Computed values

PBEsol on HSE06 geometries gives Ru in an interstitial position in 4H-SiC (4H polytype, charge -1, spin 1/2, about C1 symmetry, nucleus: Si with 4 C at 1.86 to 2.01 Å and 1 Ru at 2.28 Å, 2.28 Å from the atom with the most spin) a spin density integrated over the atom's Voronoi cell of 0.012 electrons. DD-r2SCAN gives Ge at the Si position complexed with P at the Si position in β-Si3N4 (P63/m, No. 176) (net spin moment: 0 μB for charge -1, 1 μB for charge -2, metastable defect configuration for charge -2) (remark: it has rearranged away from the named sites; one charge is never the lowest (negative U)) a mass-weighted structural difference ΔQ = (Σ mi ΔR_i²)^½ between charge states -1 and -2 of 2.71 amu^½ Å and a maximum atomic displacement between charge states -1 and -2 of 0.34 Å. PBEsol gives the band of the Si-O stretch of O bonded to Hf and Si (mixed with the antisymmetric Hf-O stretch of O bonded to Hf and Si; the lower in wavenumber of 2 such; one mode per cell) at the reacting site before the step (O)2HfCl2* + H2O → (O)2HfCl(OH)* + HCl (earlier: HfCl4 binds at O-H and loses Cl as HCl, then the grafted group loses Cl as HCl to another O-H) on a-SiO2 surface at a coverage of 4.1 OH/nm² (A_cell = 1.5 nm²) (remark: not checked against measurements; one small patch, and a learned potential made the glass) an out-of-plane IR intensity per cell of 37 km/mol. r²SCAN gives an In atom (bonded to 6 O; 2.74 Å from the defect) at interstitial H (charge +1; as a hydroxyl; nearest metals Ga at 2.5 Å, In at 2.6 Å, Ga at 2.6 Å, In at 2.7 Å and In at 2.8 Å) in amorphous In-Ga-Zn oxide (In:Ga:Zn = 3:2:1) (remark: such values missed their lab check, which had only other elements; a learned potential made the glass) an indium-115 quadrupolar coupling C_Q of 198 MHz and an asymmetry parameter of the nuclear quadrupole interaction of 0.74. r2SCAN+rVV10 gives the reaction Zn(C2H5)2(g) → ZnC2H5* + C2H5* (dissociative adsorption; ZnC2H5 goes to the N rest atom and C2H5 to the Ga adatom) at an adatom and the nearest rest atom (bare Ga and bare N) on clean Ga-adatom GaN(000-1)-(2×2) surface (lateral cell area of 1.05 nm²) (remark: this method missed its lab check on barriers; no saddle was found) an activation barrier from the start of the path of 0.00 eV. rev-vdW-DF2 gives Si2H6* → SiH3SiH2* + H* on tetragonal MoSi2(112), Si-terminated, 9.7 CO nm⁻² precoverage (lateral cell area: 1.24 nm²) (remark: this method missed its lab check on clean surfaces' barriers; the surface itself rearranges; the layer has a lower arrangement that the search missed; the layer rearranges into a higher form than its reference, and a lower one may exist; may include a further rebuilding of the surface; a lower path may have been missed; the top lies below the separated reactants or products) a transition-state energy relative to the adsorbed reactant of 0.30 eV. r²SCAN predicts that Mn at the Al position in rhombohedral LaAlO3 (lowest-energy configuration for each charge state) (remark: rough, as the host's stress is far from linear; not checked against measurements) has a pressure dependence of the (+1/0) level above EV, d(ET − EV)/dP of 32 meV/GPa and a d(EC − ET)/dp, +1/0 level of -38 meV/GPa. r2SCAN+rVV10 predicts that the removal of one surface atom as NO(g) on O-covered ZrN(100) at a coverage of 4.8 O atoms/nm², starting from the clean surface (A = 0.84 nm² per surface cell) (remark: not checked against measurements; a rebuilt layer, which a real surface needn't reach; an upper bound) has a ΔE_removal at the most favorable site found, with any ligands drawn from the surface of 11.05 eV. HISS gives interstitial F in amorphous In-Ga oxide (In:Ga = 1:2) (at a site where it rests at charge -1 as a fluoride ion, with F bonded to Ga at 1.98 Å, In at 2.17 Å, In at 2.29 Å, Fermi level at the conduction band minimum, against ½F2) (remark: a learned potential made the glass; not checked against measurements; one site in one model; includes a lasting rearrangement of the glass) an E_f (q = -1) of -3.59 eV. r²SCAN predicts that Si at the Y position complexed with Si at the Y position in cubic Y2O3 (Ia-3, No. 206) (charge +2, C1 symmetry, local vibrational mode: the 5th highest of 8) has a proportion of the mode's vibrational kinetic energy localized on one O neighbor 1.69 Å from the Si of the defect (4th highest of 4 such neighbors) of 0.04 and a displacement angle θ relative to ⟨100⟩ (one Si of the two in the defect) of 20 deg. r2SCAN+rVV10 predicts that the reaction N2H4 → NH2* + NH2* (dissociative adsorption) on bare Cu(110) (1.08 nm² cell) (remark: a structure isn't fully relaxed) has a zero-point correction to Ea from the adsorbed state of -0.16 eV and a change in the transition-state energy on including ZPE, versus separated reactants of -0.07 eV. PBEsol on HSE06 geometries gives C at the N position complexed with Li at the Al position in wurtzite AlN (charge 0, spin 1/2, about Cs symmetry, nucleus: Al with 3 N at 1.84 to 2.01 Å, 1 C at 1.90 Å and 2 Al at 2.53 Å, 1.9 Å from the atom with the most spin) (remark: this charge is never the stable one; the isotropic part lacks core polarization) an isotropic ²⁷Al HFCC of -27.6 MHz and a ²⁷Al dipolar hyperfine coupling b (A∥ = a_iso + 2b) of -0.56 MHz. r2SCAN+rVV10 gives the band of the O-H stretch of hydrogen-bonded OH bonded to Ga and In (one mode per cell) at the reacting site before the step O-H* + O-SiMe2(NMe2)* → (O)2SiMe2* + HNMe2 (earlier: SiMe2(NMe2)2 binds at O-H and loses NMe2 as HNMe2) on amorphous InGaZnO4 with 6.9 OH per nm² (1.2 nm² cell) (remark: not checked against measurements; one small patch, and a learned potential made the glass) an out-of-plane IR intensity per cell of 740 km/mol. r²SCAN predicts that an H atom (neighbours Ga at 1.64 Å (which has 4 O), In at 2.34 Å (2 O); nearest O at 2.60 and 2.64 Å) at an O vacancy with one H 3.7 Å away (charge -1; as H on metal; the missing O was bonded to 1 In, 1 Ga and 1 Zn; the metals nearest to the vacant site are In at 2.2 Å, In at 2.6 Å, Ga at 3.3 Å, Zn at 3.6 Å and Ga at 3.8 Å) in non-crystalline In–Ga–Zn oxide with [In]:[Ga]:[Zn] = 2:1:1 (remark: such values missed their lab check, which had only other elements; a learned potential made the glass; it may ionize in a larger cell; metals trap two of the electrons, and in HSE06 such forms are almost never as stable as charge +1; includes a lasting rearrangement of the glass) has a C_Q(²H) of 0.059 MHz and an asymmetry parameter of the nuclear quadrupole interaction of 0.12. r2SCAN+rVV10 predicts that a free-standing (110)-oriented anatase TiO2 film (I41/amd, 12 cation layers thick) (1 HF adsorbed on each surface per 25 Å² cell) (remark: not checked against measurements) has a surface excess stress parallel to the cell edge of length 5.34 Å (positive values indicate tension) of -0.94 N/m, a transverse surface stress (90° to the 5.34 Å cell axis, tensile > 0) of -0.46 N/m and a shear surface stress abs(f12) (axis 1 along the 5.34 Å lattice vector) of 1.30 N/m. rev-vdW-DF2 gives the transition state for diffusion of N into the Si-terminated TaSi2(10-12) surface (the most weakly bound atom of an adsorbed layer of 9.8 N atoms/nm² (10 per cell), with the others left on the surface, between its most stable site on the surface and that up to 2.15 Å deep) (remark: the layer reconstructs the surface, and other reconstructions may be lower; the saddle leads to a state with a displaced host atom) a q_Bader(N) of -1.95 e. r2SCAN with half a core hole predicts that the mean spectrum of 8 random O atoms in a-GaZnO (Ga:Zn = 5:1) (quenched, defect-free, sample ID 1, 1 eV broadening applied, energy calibrant: measured ZnO peak) (remark: such values missed their lab check; a learned potential made the glass) has an oxygen K-edge XAS onset (0.25 Mb cross-section threshold) of 532.90 eV, a center of mass of the O K-edge XAS spectrum between 528 and 548 eV of 539.26 eV and a photon energy at the only peak of the oxygen K-edge X-ray absorption spectrum of 535.2 eV. r²SCAN predicts that an ordered alloy with As on 1 of 16 Ge sites in Ge (Fd-3m) (neutral Ge15As cell of symmetry F-43m, in tension along [111], other stresses relaxed) has a deformation energy ΔE at 1% strain in tension of 0.6 meV/atom, a deformation energy ΔE at 2.5% strain in tension of 4.3 meV/atom, a deformation energy ΔE at 5% strain in tension of 18.0 meV/atom, a deformation energy ΔE at 7.5% strain in tension of 39.9 meV/atom, a deformation energy ΔE at 10% strain in tension of 69.4 meV/atom and a deformation energy ΔE at 12.5% strain in tension of 105.2 meV/atom. r2SCAN+rVV10 predicts that the reaction TiCl4 → TiCl3* + Cl* (dissociative adsorption) on unpassivated MgO(100) surface (lateral cell area of 1.41 nm²) (remark: not checked against measurements) has a precursor-state adsorption energy before reaction (negative = bound) of -2.31 eV and a ΔE_rxn from the separated reactants to the product, at the most favourable site found of -0.49 eV. rev-vdW-DF2 gives a cluster of 5 Pd atoms on a single layer of 1T-SnS2 (most stable configuration found, no reaction with the surface) (remark: the same calculation in r2SCAN+rVV10 missed its lab check; rests on an intact structure that is metastable against reacting with the surface; a cluster reacted with the surface in this method; the flat form isn't level) an island binding energy per atom with respect to well-separated adatoms (> 0 if bound) of -0.23 eV, an energy per metal atom referenced to the bulk phase of the metal of 0.84 eV, an E_bind per atom, free-atom reference (positive = stable) of 3.18 eV and an E_frag (3 + 2 atoms, fragments adsorbed) of 0.35 eV. r²SCAN predicts that an extra W atom in porous organosilicate glass (SiCOH) with two methyl groups to three Si (Fermi level at mid-gap) (remark: not checked against measurements; the glass is a bond-switching model; a higher charge may be more stable; no lower charge was tried) has an equilibrium charge state of 0.00 e. r2SCAN+rVV10 predicts that a single Ta adatom on Ir(111) under 3% of biaxial compression has a shortest distance to an Ir atom at the transition state of the lowest-barrier hop of 2.33 Å, a saddle-point height over the outermost atom of the clean surface, lowest-energy hopping path of 1.90 Å, a Bader charge at the transition state of the lowest-barrier hop of 1.22 e and a magnitude of the Hirshfeld atomic spin population N↑ − N↓ of the adatom at the easiest hop's saddle point of 0.00 μ_B. LDA gives ZnO (wurtzite), Cd content 25% of cation sites ((0001) growth plane, 0% biaxial strain, one quasi-random Zn36Cd12O48 simulation cell, free of domain walls) (remark: the same calculation in r2SCAN+rVV10 missed its lab check; the gap is narrow, which makes responses unsure) an out-of-plane d33,f of a substrate-clamped film of 7.19 pm/V. r²SCAN predicts that a Ga atom (bonded to 4 O; 3.77 Å from the defect) at an O vacancy holding two H (charge 0; as two H on metals; the missing O was bonded to 4 Zn; nearest metals Zn at 1.8 Å, Zn at 2.1 Å, Zn at 2.4 Å, Zn at 2.8 Å and Ga at 3.4 Å) in non-crystalline In–Ga–Zn oxide with [In]:[Ga]:[Zn] = 1:3:6 (remark: such values missed their lab check; a learned potential made the glass) has a quadrupole interaction constant C_Q of the ⁷¹Ga nucleus of 15.8 MHz and an asymmetry parameter of the nuclear quadrupole interaction of 0.75. DD-PBE0 on HSE06 geometries gives Sc on Zr's site next to Sc on Zr's site in monoclinic ZrO2 (P21/c) (charge -1, spin 1/2, about C1 symmetry, nucleus: Sc with 7 O at 2.06 to 2.27 Å, part of the defect, 2.15 Å from the atom with the most spin) (remark: not checked against measurements; this charge is never the stable one) a nuclear quadrupole coupling constant of ⁴⁵Sc of -4.35 MHz. r2SCAN+rVV10 on rescaled rev-vdW-DF2 geometries predicts that Nb substituting for one Rh atom at a depth of 1.8 Å in Rh(100) (remark: the same calculation in rev-vdW-DF2 missed its lab check on pure metals) has a substitution energy of Nb for Rh relative to bulk Nb and bulk Rh of -2.31 eV and an energy change on moving the impurity to this site from an equivalent site 3.7 Å below the surface of -0.56 eV. PBEsol ΔSCF on r2SCAN+rVV10 geometries gives a Cl atom (bonded to Ta; Cl-Ta 2.31 Å; one of 3 alike) of intact adsorbed TaCl5 on clean Si0.5Ge0.5(100)-p(2×2) with buckled dimers (surface coverage 0.82 nm⁻²) (remark: its lab check passed, but had no case like this; one random arrangement of the alloy; partly dissociated, with a bond stretched by over 18%; less sure, as electrons probably drifted into a level that the hole pulls down) a Cl 2p3/2 core-level binding energy (CLBE, from the surface's pre-adsorption vacuum level, aligned to one measured peak) of 204.01 eV. ωB97X-D3(BJ) predicts that the product complex of the gas-phase abstraction TaI5 + GeH3 → TaI4 + GeH3I (doublet) has an entropy minus the summed entropies of the isolated reactants, all at 1 bar and 298 K of -137.3 J/(mol K), a Hirshfeld fragment charge (first reactant) of -0.16 e and a net unpaired spin population on the atoms from the first reactant of 0.99. G0W0@ωB97X-D3(BJ)//ωB97X-D3(BJ) predicts that gaseous GaH(AsH3) (name: (arsine)hydridogallium) has an EB of occupied level 1 (numbered from the HOMO, degenerate levels grouped) of 7.8 eV. HSE06 (relaxed in HSE06) predicts that the Cl_O defect in a-In-Ga-Zn-O with a cation ratio of In:Ga:Zn = 1:1:4 (remark: a learned potential made the glass; not checked against measurements; the sites that gave a value needn't be typical) has a standard deviation over sites of the Fermi level, counted upwards from the conduction band minimum, at which the ion takes two electrons and parts into a neutral O vacancy and a distant ion (charge +1) of 0.19 eV. r2SCAN+rVV10 predicts that layered hexagonal GaN co-doped with 12.5 cat% Be and 12.5 cat% Ge, held flat (no applied stress, one SQS realization with cell contents Ga36Be6Ge6N48) (remark: not checked against measurements) has an a-axis lattice constant of 3.228 Å and a lattice parameter c of 4.767 Å. RPBE on r2SCAN geometries gives an extra Ge atom in amorphous W2C (relaxed from the largest voids, mean over sites) (remark: not checked against measurements; a learned potential made the glass; an estimate, as the glass settled further at some sites) an incorporation energy with respect to bulk Ge of 1.10 eV.